First-principles data

At the r²SCAN level, tetragonal Ga2ZnHf in P4/mmm shows an E_form of -0.42 eV atom⁻¹.
At the GGA-PBEsol level, tetragonal AlCd2LiTe4 in I-42m shows an E_form of -0.52 eV atom⁻¹.
At the AM05 level, BaSrAgBi in F-43m shows an E_form of -0.69 eV atom⁻¹.
According to PBEsol+D3(BJ), monoclinic SnInBa2As in P21/m (remark: doubtful: it includes the strain energy of another functional's geometry) has an E_form of -0.87 eV atom⁻¹.
At the r²SCAN level, monoclinic LiYBaTe3 in P21/m shows an E_form of -1.74 eV atom⁻¹.
At the r2SCAN+rVV10 level, trigonal V2TiHf2Se10 in P-3m1 shows an E_form of -1.19 eV atom⁻¹.
According to r2SCAN-L, monoclinic Sn3Ge5Te8 in Cm (remark: doubtful: it includes the strain energy of another functional's geometry) has an E_form of -0.10 eV atom⁻¹.
According to SevenNet-l3i5 (machine-learned potential), CrV2MoN4 in P3m1 (P3m1 order with 4% unlike pairs) has an E_form of -0.78 eV atom⁻¹.
At the r2SCAN+D4 level, orthorhombic AlGaB2As4 in Imm2 (remark: doubtful: it includes the strain energy of another functional's geometry) shows an E_form of -0.08 eV atom⁻¹.
According to PET-MAD-S 1.6 (machine-learned potential), Mg2LaAu2Ga2 in R-3m has an E_form of -0.68 eV atom⁻¹.
According to optB86b-vdW, Hf2ReMn3 in R-3m has an E_form of -0.34 eV atom⁻¹.
At the optPBE-vdW level, rhombohedral Sn2Cd2MgSe5 in R-3m (R-3m ordered phase, 20% dissimilar pairs) (remark: doubtful: it includes the strain energy of another functional's geometry) shows an E_form of -0.63 eV atom⁻¹.
According to GGA-PBEsol, monoclinic CrNb4TaC3 in Cm has an E_form of -0.46 eV atom⁻¹.
According to GGA-PBEsol, Fe2OsB3 in R32 has an E_form of -0.24 eV atom⁻¹.
According to r²SCAN, monoclinic SnHgSTe in P2/m has an E_form of -0.17 eV atom⁻¹.
According to SevenNet-0 (machine-learned potential), trigonal Sn2Zr3HfAs2 in P3m1 has an E_form of -0.81 eV atom⁻¹.
According to revTPSS, tetragonal WZrGe in P4/nmm has an E_form of -0.53 eV atom⁻¹.
According to optB88-vdW, TaRh in P21/m has an E_form of -0.49 eV atom⁻¹.
At the AM05 level, monoclinic LiRbCsSb in P21/m shows an E_form of -0.55 eV atom⁻¹.
According to vdW-DF-cx, YIrIn in C2/m (remark: doubtful: it includes the strain energy of another functional's geometry) has an E_form of -0.57 eV atom⁻¹.
According to LDA, trigonal Al2Pt6Ni3Ir in P3m1 (remark: doubtful: it includes the strain energy of another functional's geometry) has an E_form of -0.22 eV atom⁻¹.
At the MACE-MPA-0 (machine-learned potential) level, CsScS2 in P63/mmc shows an E_form of -1.69 eV atom⁻¹.
According to GGA-PBEsol, tetragonal FeNi in P42/mmc (initial space group P42/mmc) has an E_form of -0.04 eV atom⁻¹.
According to r²SCAN, LaAlGa2O6 in R-3 has an E_form of -2.81 eV atom⁻¹.
According to HSE, tetragonal BiO2 in P42/mnm (relaxed from the rutile structure) (remark: doubtful: it includes the strain energy of another functional's geometry) has an E_form of -0.83 eV atom⁻¹.
At the r2SCAN+D3(BJ) level, PuOI in P4/nmm shows an E_form of -2.83 eV atom⁻¹.
At the LDA level, CdSnZn2Te4 in I-4 shows an E_form of -0.21 eV atom⁻¹.
At the BEEF-vdW level, triclinic C18H12As4 in P-1 (remark: doubtful: it includes the strain energy of another functional's geometry) shows an E_form of 0.18 eV atom⁻¹.
According to r²SCAN, monoclinic PdCuCoY4 in P2/m has an E_form of -0.27 eV atom⁻¹.
According to GGA-PBEsol, orthorhombic GaLaO3 in Imma has an E_form of -2.81 eV atom⁻¹.
According to SCAN+rVV10, YTiH6 in Fm-3m (remark: doubtful: it includes the strain energy of another functional's geometry) has an E_form of -0.10 eV atom⁻¹.
According to GGA-PBEsol, orthorhombic Rb3CsP2I10 in Pmm2 has an E_form of -0.98 eV atom⁻¹.